Calculated properties

Calculations on the reaction CH3CHCH2* → CH2CHCH2* + H* on Ir(211) precovered with 7.3 CO per nm² (1.09 nm² cell) with harmonic transition-state theory on rev-vdW-DF2 (remark: this method missed its lab check on clean surfaces' barriers; the layer rearranges into a higher form than its reference, and a lower one may exist; the layer has a lower arrangement that the search missed; the barrier may be too high, as the path starts above the reactants' lowest state) yield a log10 of the forward rate constant in s⁻¹ (200 °C) of 9.0, a log10 of the forward rate constant in s⁻¹ (300 °C) of 9.6 and a log10 of the forward rate constant in s⁻¹ (400 °C) of 10.0.
With harmonic transition-state theory on optB88-vdW//rev-vdW-DF2, we obtain for the RuO(chd)* → Ru(chd)* + O* step on the (0001) facet of Ru (chd: 1,3-cyclohexadiene) (remark: the same calculation in rev-vdW-DF2 missed its lab check on barriers; an adsorbate's ring lies on the surface, and has nearly left its metal; the barrier may be far too high, as the path may not begin at the reactant's lowest pose) a log10 of the forward rate constant in s⁻¹ (200 °C) of 8.8, a log10 of the forward rate constant in s⁻¹ (300 °C) of 9.6 and a log10 of the forward rate constant in s⁻¹ (400 °C) of 10.3.
With harmonic transition-state theory on RPBE//rev-vdW-DF2, we obtain for the reaction SiH3N(CH3)2* → N(CH3)2* + SiH3* on Si-terminated tetragonal MoSi2(112) precovered with 1.8 C6H6 per nm² (1.65 nm² cell) (remark: an adsorbed state may be short-lived; the barrier may be too high, as the path starts above the reactants' lowest state; the surface itself rearranges; may be too fast, as any rise to the separated fragments isn't counted; the reactant is unbound in this method, so this means little) a log10 of the forward rate constant in s⁻¹ (200 °C) of 1.0, a log10 of the forward rate constant in s⁻¹ (300 °C) of 3.1 and a log10 of the forward rate constant in s⁻¹ (400 °C) of 4.6.
With harmonic transition-state theory on rev-vdW-DF2, we obtain for the reaction CH3* → CH2* + H* on Si-terminated PtSi(011) (axes b < a < c) precovered with 3.8 CH3 per nm² (1.58 nm² cell) (remark: this method missed its lab check on clean surfaces' barriers) a log10 of the forward rate constant in s⁻¹ (200 °C) of -5.8, a log10 of the forward rate constant in s⁻¹ (300 °C) of -2.6, a log10 of the forward rate constant in s⁻¹ (400 °C) of -0.4 and a log10 of the backward rate constant in s⁻¹ (300 °C, per site at unit coverages) of 3.8.
With harmonic transition-state theory on rev-vdW-DF2, we obtain for the reaction Mo((CH3)3CN)2(N(CH3)2)2* → Mo((CH3)3CN)2(CH3NCH2)(N(CH3)2)* + H* on Mo(110) precovered with 9.1 CO per nm² (1.75 nm² cell) (remark: this method missed its lab check on clean surfaces' barriers; may be too fast, as any rise to the separated fragments isn't counted) a log10 of the forward rate constant in s⁻¹ (200 °C) of 9.3, a log10 of the forward rate constant in s⁻¹ (300 °C) of 10.1 and a log10 of the forward rate constant in s⁻¹ (400 °C) of 10.6.
With harmonic transition-state theory on RPBE//rev-vdW-DF2, we obtain for the surface dissociation step C2H2* + * → CHC* + H* on Co/Si-terminated CoSi2(110) a log10 of the forward rate constant in s⁻¹ (200 °C) of -5.0, a log10 of the forward rate constant in s⁻¹ (300 °C) of -1.8, a log10 of the forward rate constant in s⁻¹ (400 °C) of 0.5, a log10 of the backward rate constant in s⁻¹ (300 °C, per site at unit coverages) of 6.1 and a log10 of the reaction probability per collision from the gas (300 °C) of -2.1.
Calculations on splitting of RuCl(CO)3* into RuCl(CO)2* + CO* on the mixed aluminum/ruthenium-terminated RuAl(110) surface with harmonic transition-state theory on r²SCAN+rVV10//rev-vdW-DF2 (remark: the same calculation in rev-vdW-DF2 missed its lab check on barriers; the slab's lower magnetic state isn't used) yield a log10 of the forward rate constant in s⁻¹ (200 °C) of 11.5, a log10 of the forward rate constant in s⁻¹ (300 °C) of 11.8, a log10 of the forward rate constant in s⁻¹ (400 °C) of 12.0 and a log10 of the backward rate constant in s⁻¹ (300 °C, per site at unit coverages) of 10.8.
Calculations on the reaction WCl6* → WCl5* + Cl* on Si-terminated tetragonal WSi2(112) precovered with 4.8 CH3 per nm² (1.24 nm² cell) with harmonic transition-state theory on RPBE//rev-vdW-DF2 (remark: includes a transfer of charge that depends on the cell, and is probably overstated; the barrier may be too high, as the path starts above the reactants' lowest state; the layer rearranges into a higher form than its reference, and a lower one may exist; the reactant is unbound in this method, so this means little) yield a log10 of the forward rate constant in s⁻¹ (200 °C) of 5.1, a log10 of the forward rate constant in s⁻¹ (300 °C) of 6.4 and a log10 of the forward rate constant in s⁻¹ (400 °C) of 7.3.
Calculations on surface decomposition of CH2CHNCH2* to CH2NCHCH* + H* on the Al termination of Ni2Al3(10-11) with harmonic transition-state theory on RPBE//rev-vdW-DF2 yield a log10 of the forward rate constant in s⁻¹ (200 °C) of 0.3, a log10 of the forward rate constant in s⁻¹ (300 °C) of 2.5, a log10 of the forward rate constant in s⁻¹ (400 °C) of 4.1, a log10 of the backward rate constant in s⁻¹ (300 °C, per site at unit coverages) of 3.9 and a log10 of the reaction probability per collision from the gas (300 °C) of 0.0.
Calculations on SiH2Cl2* → SiH2Cl* + Cl* on Ni/Si-terminated NiSi(111) with 1.9 EtCp/nm² preadsorbed (1.54 nm² cell) with harmonic transition-state theory on r²SCAN+rVV10//rev-vdW-DF2 (remark: the same calculation in rev-vdW-DF2 missed its lab check on clean surfaces' barriers; an adsorbed state may be short-lived; only an estimate, as no saddle converged) yield a log10 of the forward rate constant in s⁻¹ (200 °C) of 12.4, a log10 of the forward rate constant in s⁻¹ (300 °C) of 12.2 and a log10 of the forward rate constant in s⁻¹ (400 °C) of 12.0.
With harmonic transition-state theory on RPBE//rev-vdW-DF2, we obtain for the transfer of hfac from adsorbed Rh(hfac)(CO) to the Rh(100) surface to leave adsorbed Rh(CO) (hfac: hexafluoroacetylacetonate) a log10 of the forward rate constant in s⁻¹ (200 °C) of 1.8, a log10 of the forward rate constant in s⁻¹ (300 °C) of 3.7, a log10 of the forward rate constant in s⁻¹ (400 °C) of 5.1 and a log10 of the backward rate constant in s⁻¹ (300 °C, per site at unit coverages) of 5.9.
Calculations on the reaction CH3Cl* → CH3* + Cl* on Hf/N-terminated HfN(100) with harmonic transition-state theory on rev-vdW-DF2 (remark: this method missed its lab check on barriers) yield a log10 of the forward rate constant in s⁻¹ (200 °C) of 12.1, a log10 of the forward rate constant in s⁻¹ (300 °C) of 12.2, a log10 of the forward rate constant in s⁻¹ (400 °C) of 12.3, a log10 of the backward rate constant in s⁻¹ (300 °C, per site at unit coverages) of -13.0 and a log10 of the reaction probability per collision from the gas (300 °C) of 0.0.
Calculations on HCHO* → CH2* + O* on Al/Cu-terminated η2-CuAl(001) (axes b < c < a) with harmonic transition-state theory on RPBE//rev-vdW-DF2 yield a log10 of the forward rate constant in s⁻¹ (200 °C) of 2.9, a log10 of the forward rate constant in s⁻¹ (300 °C) of 4.7, a log10 of the forward rate constant in s⁻¹ (400 °C) of 6.0, a log10 of the backward rate constant in s⁻¹ (300 °C, per site at unit coverages) of -1.9 and a log10 of the reaction probability per collision from the gas (300 °C) of 0.0.
Calculations on surface reaction Al(C2H5)(CH3)* → Al(C2H5)* + CH3* over Al-terminated D0_23-ZrAl3(110) with harmonic transition-state theory on RPBE//rev-vdW-DF2 yield a log10 of the forward rate constant in s⁻¹ (200 °C) of 12.3, a log10 of the forward rate constant in s⁻¹ (300 °C) of 12.2, a log10 of the forward rate constant in s⁻¹ (400 °C) of 12.2 and a log10 of the backward rate constant in s⁻¹ (300 °C, per site at unit coverages) of 9.6.
With harmonic transition-state theory on rev-vdW-DF2, we obtain for the reaction iPr-dad* → CH3CH(CH3)NCHCHNC(CH3)CH3* + H* on Ni(111) (iPr-dad: 1,4-diisopropyl-1,4-diazabutadiene) (remark: this method missed its lab check on barriers) a log10 of the forward rate constant in s⁻¹ (200 °C) of 6.7, a log10 of the forward rate constant in s⁻¹ (300 °C) of 7.8, a log10 of the forward rate constant in s⁻¹ (400 °C) of 8.5, a log10 of the backward rate constant in s⁻¹ (300 °C, per site at unit coverages) of 4.4 and a log10 of the reaction probability per collision from the gas (300 °C) of 0.0.
With harmonic transition-state theory on optB88-vdW//rev-vdW-DF2, we obtain for the reaction Si3H8* → SiH3SiH2* + SiH3* on Si-terminated MnP-type RhSi(011) (axes b < a < c) precovered with 4.4 CH2CHCH2 per nm² (1.58 nm² cell) (remark: the same calculation in rev-vdW-DF2 missed its lab check on clean surfaces' barriers; no saddle, and the path may rise further) a log10 of the forward rate constant in s⁻¹ (200 °C) of -15.3, a log10 of the forward rate constant in s⁻¹ (300 °C) of -10.1, a log10 of the forward rate constant in s⁻¹ (400 °C) of -6.5 and a log10 of the reaction probability per collision from the gas (300 °C, if the layer doesn't block it) of -21.7.
With harmonic transition-state theory on RPBE//rev-vdW-DF2, we obtain for the reaction Ni(CH2CHCH2)(Cp)* → Ni(CH2CHCH)(Cp)* + H* on Ni-terminated δ-Ni2Si(100) (axes b < a < c) precovered with 1.9 CH2CHCH2 per nm² (1.05 nm² cell) (remark: the layer rearranges into a higher form than its reference, and a lower one may exist; an adsorbate's ring lies on the surface, and has nearly left its metal; may be too fast, as any rise to the separated fragments isn't counted; the reactant is unbound in this method, so this means little) a log10 of the forward rate constant in s⁻¹ (200 °C) of 7.6, a log10 of the forward rate constant in s⁻¹ (300 °C) of 8.6 and a log10 of the forward rate constant in s⁻¹ (400 °C) of 9.3.
With harmonic transition-state theory on RPBE//rev-vdW-DF2, we obtain for C2H2(ads) → 2 CH(ads) on NiAl(100) with Al termination a log10 of the forward rate constant in s⁻¹ (200 °C) of -6.6, a log10 of the forward rate constant in s⁻¹ (300 °C) of -3.1, a log10 of the forward rate constant in s⁻¹ (400 °C) of -0.6, a log10 of the backward rate constant in s⁻¹ (300 °C, per site at unit coverages) of -5.9 and a log10 of the reaction probability per collision from the gas (300 °C) of 0.0.
Calculations on H transfer to the surface (SiH3N(CH3)2* → SiH2N(CH3)2* + H*) on the Si-terminated Mo3Si(110) slab with a preadsorbed Cl layer of 8.9 atoms nm⁻² (1.35 nm² cell) with harmonic transition-state theory on optB88-vdW//rev-vdW-DF2 (remark: the same calculation in rev-vdW-DF2 missed its lab check on clean surfaces' barriers; the layer rearranges into a higher form than its reference, and a lower one may exist; may be too fast, as any rise to the separated fragments isn't counted) yield a log10 of the forward rate constant in s⁻¹ (200 °C) of -8.2, a log10 of the forward rate constant in s⁻¹ (300 °C) of -4.8, a log10 of the forward rate constant in s⁻¹ (400 °C) of -2.5 and a log10 of the reaction probability per collision from the gas (300 °C, if the layer doesn't block it) of -16.7.
Calculations on the surface dissociation step SiHOCH(CH3)2* + * → SiOCH(CH3)2* + H* on Si/Ti-terminated Ti5Si3(0001) with harmonic transition-state theory on r²SCAN+rVV10//rev-vdW-DF2 (remark: the same calculation in rev-vdW-DF2 missed its lab check on barriers; run without spin, with rev-vdW-DF2's change with spin added; the program warned about an electronic state; the barrier may be too low, as DFT didn't follow the whole path) yield a log10 of the forward rate constant in s⁻¹ (200 °C) of 5.5, a log10 of the forward rate constant in s⁻¹ (300 °C) of 6.9, a log10 of the forward rate constant in s⁻¹ (400 °C) of 7.8 and a log10 of the backward rate constant in s⁻¹ (300 °C, per site at unit coverages) of 1.2.
With harmonic transition-state theory on RPBE//rev-vdW-DF2, we obtain for the reaction Ti(CH3)Cl3* → TiCl3* + CH3* on Al-terminated γ-TiAl(110) precovered with 8.8 Cl per nm² (1.37 nm² cell) (remark: the surface itself rearranges; the layer rearranges into a lower form than its reference; an adsorbed state may be short-lived; the layer has a lower arrangement that the search missed; counts from the reactant's rearranged layer; the top may be too high, as its layer is in a higher form than the reactant's; the search may have missed a lower arrangement of the layer; may include a further rebuilding of the surface; the layer is metastable; no saddle, and the path may rise further; may be too fast, as any rise to the separated fragments isn't counted; the reactant is unbound in this method, so this means little) a log10 of the forward rate constant in s⁻¹ (200 °C) of -26.2, a log10 of the forward rate constant in s⁻¹ (300 °C) of -19.9 and a log10 of the forward rate constant in s⁻¹ (400 °C) of -15.6.
With harmonic transition-state theory on r²SCAN+rVV10//rev-vdW-DF2, we obtain for Ta(CH3OH)(CH3O)4(NH)* → Ta(CH3O)4(NH)* + CH3OH* on the N-terminated ε-TaN(10-11) surface (remark: the same calculation in rev-vdW-DF2 missed its lab check on barriers; an earlier saddle may be higher; no saddle was found on the path) a log10 of the forward rate constant in s⁻¹ (200 °C) of 13.0, a log10 of the forward rate constant in s⁻¹ (300 °C) of 13.1, a log10 of the forward rate constant in s⁻¹ (400 °C) of 13.1 and a log10 of the backward rate constant in s⁻¹ (300 °C, per site at unit coverages) of -0.4.
With harmonic transition-state theory on optB88-vdW//rev-vdW-DF2, we obtain for the cleavage of Si2Cl6* into SiCl2SiCl3* and Cl* on the (100) face of Co/Si-terminated CoSi predosed with 2.6 Me-amd per square nanometre (1.56 nm² cell, Me-amd: N,N'-dimethylacetamidinate) (remark: the same calculation in rev-vdW-DF2 missed its lab check on clean surfaces' barriers; the saddle has no imaginary mode on a rigid slab; may be too fast, as any rise to the separated fragments isn't counted) a log10 of the forward rate constant in s⁻¹ (200 °C) of 11.8, a log10 of the forward rate constant in s⁻¹ (300 °C) of 12.0, a log10 of the forward rate constant in s⁻¹ (400 °C) of 12.1 and a log10 of the reaction probability per collision from the gas (300 °C, if the layer doesn't block it) of 0.0.
With harmonic transition-state theory on rev-vdW-DF2, we obtain for the reaction Si3H8* → SiH3SiHSiH3* + H* on Si-terminated C54-TiSi2(111) precovered with 8.8 Br per nm² (1.36 nm² cell) (remark: this method missed its lab check on clean surfaces' barriers; the surface itself rearranges; the layer rearranges into a lower form than its reference; it may split as it lands; the layer has a lower arrangement that the search missed; counts from the reactant's rearranged layer; the top may be too high, as its layer is in a higher form than the reactant's; the search may have missed a lower arrangement of the layer; may include a further rebuilding of the surface; the layer is metastable) a log10 of the forward rate constant in s⁻¹ (200 °C) of -9.3, a log10 of the forward rate constant in s⁻¹ (300 °C) of -5.7 and a log10 of the forward rate constant in s⁻¹ (400 °C) of -3.2.